Calculated properties

- F4 Fe1 K1 Na1 (Fmm2, #42): HSE06 net moment 0.00 μB per atom
- CrF2 (P21/c): LDA (VWN)+U net moment 1.33 μB per atom
- O2 V1 (Fd3̄m, #227): HSE06 net moment 0.33 μB per atom
- As3 Cr1 Mn2 (Pm, #6): PBE net moment 0.92 μB per atom
- Fe1 Mn5 Sn2 (Amm2, #38), uniaxially strained by +2% along [010]: PBEsol net moment 1.21 μB per atom
- Ca2 Mn1 O6 Ti1 (P4/mmm, #123), P = 12 GPa: revPBE (remark: not the ground state) net moment 0.30 μB per atom
- InMnCl3 (R3m): PBE (remark: not the ground state) net moment 1.00 μB per atom
- B2 Fe1 N3 (R32, #155), ↑↓↑↓ spin stacking of (101̄0) planes: LDA net moment 0.00 μB per atom
- Co2 Fe1 O6 Rb5 (I4̄2d, #122): PBE+U net moment 0.07 μB per atom
- Cr1 O8 Ta3 (Immm, #71), in the V₃CrO₈ lattice: PBE net moment 0.22 μB per atom
- Ir1 K1 O4 Y1 (I4mm, #107): r2SCAN net moment 0.13 μB per atom
- Re2FeCu (Pmm2), -1.2% uniaxial strain along [001]: vdW-DF-cx net moment 0.35 μB per atom